Calculated properties

crystal	symmetry	case	functional	remark	result
beta-Ga₂O₃	-	substitutional Ce impurity at the Ga site (CeGa), octahedrally coordinated Ga site, q = +1, defect density 1e20 cm⁻³, without phonon-carrier scattering, orientation-averaged	PBEsol (partly with r²SCAN force constants) + T-matrix and Boltzmann transport	the same calculation in r2SCAN missed its lab check on dopants that give free carriers; the defect's scattering is probably a little low; probably a little high, from the phonon mesh	reduction in lattice thermal conductivity at 300 K 29 %; defect-induced thermal resistivity at 300 K 25 m K/kW
4H-SiC	P63mc	B on C's site next to P on C's site, 4H polytype, charge +1, spin 1/2, on the quasi-cubic site of C and the quasi-cubic site of C, about C1 symmetry, nucleus: P with 4 Si at 2.15 to 2.17 Å, part of the defect, 3.02 Å from the atom with the most spin	DD-PBE0 on HSE06 geometries	-	atomic spin population (Voronoi partitioning) 0.084 electrons
the aqueous oxidation of the Si-Si bond of Si(SiH3)2(OH)-SiH3 (a cluster model of silicon) by H2O2	-	4 further explicit waters, etchant at 1 mol/L, multistep oxidation	ωB97M-V/C-PCM//B3LYP-D4	this method missed its lab check; in ωB97M-V/SMD it lies below a neighboring minimum, so is no barrier from that side	ΔG‡(TS1) vs. separated reactants (Si–O formation + H transfer, 25 °C) 78.1 kJ mol⁻¹
a-In–Ga–Zn–O with cation ratio In:Ga:Zn = 2:1:3	-	O atom (bonded to 3 In; 3.41 Å from the defect) at an O vacancy holding one H (charge -1; as H on metal; the missing O was bonded to 2 In and 2 Zn; nearest metals Zn at 1.8 Å, Zn at 1.9 Å, In at 2.4 Å, In at 3.1 Å and Zn at 3.5 Å)	r²SCAN	such values missed their lab check; a learned potential made the glass; the structure isn't a minimum in HSE06; it may ionize in a larger cell; metals trap two of the electrons, and in HSE06 such forms are almost never as stable as charge +1	C_Q(¹⁷O) 4.60 MHz; electric field gradient asymmetry parameter 0.60
Ag in place of one N atom in the top plane of the TiN(100) surface	-	Ag relaxes off the site	rev-vdW-DF2	-	height of the silver atom over the uppermost atoms of the pristine surface 1.65 angstrom; off-site relaxation distance of silver 1.65 angstrom; distance from the silver atom to its nearest titanium neighbor 2.86 angstrom; distance from the silver atom to its nearest nitrogen neighbor 3.40 angstrom; Bader effective charge of Ag -0.63 e; max. host atom displacement 0.14 angstrom
PF₃_ad on the RhAl(110) facet terminated by both Al and Rh and already bearing P adatoms at an areal density of 7.9 nm⁻²	-	lateral cell area: 1.01 nm²	r²SCAN+rVV10//rev-vdW-DF2	the same calculation in rev-vdW-DF2 missed its lab check on clean surfaces; the layer has a lower arrangement that the search missed; the search may have missed a lower arrangement of the layer; it binds differently on the clean surface	ΔE_ads relative to the clean surface (positive = weaker adsorption) 1.67 eV
cubic SrTiO3	Pm-3m	Be on Ti's site	r²SCAN with HSE06 band edges	the host's gap is unsure; the carriers probably lie mostly on the host's atoms	E(2-/2+) - E_VBM 0.99 eV; E_CBM - E(2-/2+) 2.34 eV
bare rutile TiO2(110)	-	Si atom (in C3H9Si; bonded to 3 C, and to O of the surface) of reacted SiMe3Cl (split into C3H9Si (on O) and Cl (on Ti)), coverage 0.87 per nm²	r²SCAN on r²SCAN+rVV10 geometries	other products may be lower	net Bader charge of the silicon atom in the ground state 2.88 e; net Bader charge of the core-ionized silicon atom, core-hole charge included 2.19 e; gain in QTAIM electron population of the adsorbate due to the core hole (exaggerates the charge transfer) 0.26
SiO₂(101) (α-cristobalite, 4.9 single silanols/nm²)	-	band of the twist of CH2 bonded to C and N (mixed with the rock of CH3 bonded to C; one mode per cell) at the reacting site after the step O-SiMe3* + SiH2(NEt2)2 → O-SiH2(NEt2)* + SiMe3(NEt2) (earlier: SiMe3(NMe2) binds at O-H and loses NMe2 as HNMe2), A_cell = 1.6 nm²	PBEsol	such values missed their lab check in r2SCAN+rVV10; the product may have lower forms	wave number (harmonic) 1273 cm⁻¹
α-Al2O3	R-3c	C on O's site next to Zn on Al's site, charge -1, spin 1, about C1 symmetry, nucleus: Al with 5 O at 1.87 to 2.01 Å and 1 C at 1.91 Å, 1.91 Å from the atom with the most spin	HSE06	the isotropic part lacks core polarization	aluminum-27 A-tensor principal value closest to zero -22.7 MHz; aluminum-27 A-tensor principal value ranked second by magnitude -26.1 MHz; largest-magnitude principal value of the ²⁷Al hyperfine tensor -27.0 MHz
amorphous In-Ga-Zn oxide (In:Ga:Zn = 3:2:1)	-	102 O atoms, defect-free, quenched sample 4	r²SCAN with semicore states	such values missed their lab check; a learned potential made the glass	average absolute nuclear quadrupole coupling constant C_Q of ¹⁷O across all sites 3.73 MHz; magnitude of the ¹⁷O quadrupole coupling constant C_Q averaged over the 46 atoms with 3 metal nearest neighbors 4.80 MHz; magnitude of the ¹⁷O quadrupole coupling constant C_Q averaged over the 55 atoms with 4 metal nearest neighbors 2.85 MHz
P21/c monoclinic HfO₂ with cation-site Y (6.25%) and anion-site H (3.12%)	-	0 GPa, Hf₃₀Y₂O₆₂H₂ quasirandom supercell, single configuration	PBEsol	not checked against measurements	smallest of the three pseudocubic lattice parameters 5.118 angstrom; pseudocubic lattice parameter bpc, with apc ≤ bpc ≤ cpc 5.177 angstrom; long-axis lattice parameter of the pseudocubic cell 5.291 angstrom
clean W(110) surface	-	O atom (bonded to C) of intact adsorbed tricarbonyl(1,3-cyclohexadiene)ruthenium, adsorbed at a surface density of 0.88 × 10¹⁴ per cm²	r²SCAN+rVV10	partly dissociated, with a bond stretched by over 18%	bonded O–C distance 1.15 angstrom; height above the topmost non-hydrogen atom of the adsorbate-free surface 4.7 angstrom
wurtzite GaN	No. 186	As–vacancy complex (AsN–VN), μ_tot(q = +1) = 0 μB, μ_tot(q = 0) = 1 μB, q = +1 in a metastable atomic configuration	r²SCAN	such values missed their lab check	relaxation energy in charge state +1, from the equilibrium geometry of charge state 0 0.70 eV; Huang–Rhys factor on the q = +1 potential energy surface, starting from the q = 0 structure 27; effective phonon energy at charge +1, +1/0 configuration coordinate 22 meV; relaxation energy in charge state 0, from the equilibrium geometry of charge state +1 0.67 eV; Huang–Rhys factor on the q = 0 potential energy surface, starting from the q = +1 structure 24; effective phonon energy at charge 0, +1/0 configuration coordinate 23 meV
Ti(CH₃)Cl₃* + H* → TiCl₃* + CH₄* on Si-terminated C54-TiSi₂(111) at a precoverage of 17.6 H/nm²	-	lateral cell area: 1.36 nm²	optB88-vdW//rev-vdW-DF2	the same calculation in rev-vdW-DF2 missed its lab check on clean surfaces' barriers; the layer has a lower arrangement that the search missed; the barrier may be far too high, as the path may not begin at the reactant's lowest pose; the surface itself rearranges; the layer rearranges into a higher form than its reference, and a lower one may exist; the search may have missed a lower arrangement of the layer; may include a further rebuilding of the surface	ΔΔE_TS (covered − clean, each vs. gas phase) 1.09 eV
wurtzite-type BeO	-	stress-free, uniform polarization reversal through the layered hexagonal structure	r²SCAN	not checked against measurements; the saddle didn't fully converge	transition-state energy for polarization switching, relative to the initial polar state 273.0 meV per formula unit
dissociation of adsorbed Hf(CH₂) into adsorbed Hf and adsorbed CH₂ on Si-terminated HfSi(210) (axes b < c < a)	-	-	optB88-vdW//rev-vdW-DF2	the same calculation in rev-vdW-DF2 missed its lab check	barrier height from the adsorbed reactant to the transition state 0.94 eV
aqueous-phase scission by H₃PO₄ of the phosphorus–oxygen bond in PO(OH)₂-OPO(OH)₂ (a cluster representing phosphorus-doped silica glass)	-	3 additional explicit water molecules, 1 M etchant, associative mechanism	r²SCAN-D4/SMD//B3LYP-D4	this method missed its lab check; the change with temperature is unreliable	log10(k_Eyring/s⁻¹) per bond at 80 °C with 1 mol/L etchant -3.6; log10(k_Eyring/s⁻¹) per bond at 160 °C with 1 mol/L etchant -0.6
CdSe	F-43m	in tension along [100], other stresses relaxed	PBEsol	not checked against measurements; in r2SCAN an instability sets in before the peak	engineering strain corresponding to the ideal tensile strength 42.5 %
Si diffusion in fcc Ir along the Σ3 (111) symmetric tilt grain boundary with tilt axis [11̄0]	-	-	r²SCAN	this method missed its lab check	relative energy of substitutional Si, referenced to the most stable Si state there 0.00 eV; energy of the Si–vacancy pair on the Ir lattice sites above the Si ground-state configuration there 1.18 eV
Si	No. 227	Zn dopant on the Si lattice site at the Shockley partial with 90° between its line and Burgers vector, Burgers vector 1/6⟨112⟩, line along ⟨110⟩, glide plane (111), core structure: glide set, with the double-period reconstruction, one defect per 15.4 Å of line	HSE06 on r²SCAN geometries	not checked against measurements	charge transition level ε(-1/-2) in the bulk, relative to the VBM 0.65 eV
Mo3Si	Pm-3n	Os migration by the vacancy mechanism, on Mo's site, paired with a vacancy of Mo	r²SCAN	not checked against measurements; an upper bound; activation energies built on it missed their lab check	barrier to long-range 3D migration 3.07 eV; highest transition-state energy among the impurity hops, referenced to the ground-state impurity–vacancy complex 2.61 eV
a-Ga-Zn-O (cation ratio Ga:Zn = 2:1)	-	Ga atom (bonded to 4 O; 3.18 Å from the defect) at an O vacancy holding two H (charge +2; as one H on metal and a hydroxyl; the missing O was bonded to 2 Ga and 1 Zn; nearest metals Ga at 1.8 Å, Ga at 1.9 Å, Zn at 3.2 Å, Ga at 3.4 Å and Ga at 3.5 Å)	r²SCAN	not checked against measurements; a learned potential made the glass; without the cell's charged background, about 0.2 eV higher per unit of positive charge; with the core hole its sign may differ	initial-state chemical shift of the Ga 1s binding energy from its mean in the defect-free film -0.07 eV; initial-state gallium 1s core-electron binding energy minus that of the same atom without the defect 0.10 eV
Si₂Cl₆* → 2 SiCl₃* over Ni–Si-terminated NiSi(111) bearing 6.9 CO per nm²	-	lateral cell area: 1.16 nm²	r²SCAN+rVV10//rev-vdW-DF2	the same calculation in rev-vdW-DF2 missed its lab check on clean surfaces' barriers; the surface itself rearranges; only an estimate, as no saddle converged; the clean surface's value is doubtful; it binds differently on the clean surface	ΔΔE_TS (covered − clean, each vs. gas phase) 1.74 eV
gaseous GaMe2(PH3)⁻	-	singlet, in loosely held pieces, anion of: dimethyl(phosphine)gallium	ωB97X-D3(BJ)	-	Hirshfeld partial charge on gallium -0.10 e
clean Mo(110) surface	-	band of the Si-C stretch of CH3 bonded to Si (one mode per cell) at the reacting site after the step SiMe3(NMe2) → SiMe3* + NMe2*, A_cell = 1.1 nm²	r²SCAN+rVV10	not checked against measurements; the product may have lower forms	infrared band strength per cell for out-of-plane polarisation 2.3 km/mol
•N≡Ga3 dangling bond with an added F, near the interface of Al₂O₃ on Al₀.₂₅Ga₀.₇₅N(0001)	-	1.2 Å inside Al₀.₂₅Ga₀.₇₅N from interface 2, Al₂O₃/Al₀.₂₅Ga₀.₇₅N on the (0001̄) N face	HSE06	one site in one model; the site was built around H, so may be tight; a lower structure may be missing; not checked against measurements	detachment energy of fluorine as a free atom, with the charge state staying at 0 2.61 eV; binding energy relative to an isolated F atom (positive if bound) with the Fermi level at the valence band maximum of Al₀.₂₅Ga₀.₇₅N 2.61 eV
the reaction CH3CCHCCH2* → CH2CCHC* + CH3* on Co/Si-terminated CoSi2(110)	-	-	r²SCAN+rVV10//rev-vdW-DF2	the same calculation in rev-vdW-DF2 missed its lab check	barrier height from the adsorbed reactant to the transition state 1.81 eV
cubic GaP	-	substitutional Sb impurity at the Ga site (SbGa), charge +2, atom: Sb with 4 P at 2.49 Å, part of the defect	PBEsol ΔSCF on r²SCAN geometries	such values missed their lab check, which had only other elements; one k-point can split like atoms by about 0.3 eV; less sure, as charge may have moved towards the hole	ΔEB(Sb 3d) relative to Sb_Ga (q = 0) 1.75 eV
Be_Ti in a-Ti₄₇N₃₃O₂₀	-	site average	r²SCAN	not checked against measurements; a learned potential made the glass	formation energy of the substitutional atom, bulk Be and Ti references 1.81 eV
AlH₃(N(CH₃)₃) adsorbed on Al/Ir-terminated IrAl(110) precovered with 2.9 CH₂CHCH₂ per nm²	-	lateral cell area: 1.02 nm²	rev-vdW-DF2	this method missed its lab check on clean surfaces; a bond is so stretched that an adsorbate may be little more than its pieces; it may split as it lands	ΔE_ads relative to the clean surface (positive = weaker adsorption) 0.73 eV
Si dangling bond (backed by two Si and one Ge) with added NH2 near the interface of SiO2 on Si0.5Ge0.5(001) strained to Si	-	located in Si₀.₅Ge₀.₅, interface 2 at a distance of 0.8 Å	HSE06	one site in one model; its depth differs with its charge	total spin magnetic moment (q = 0) 0.00 μB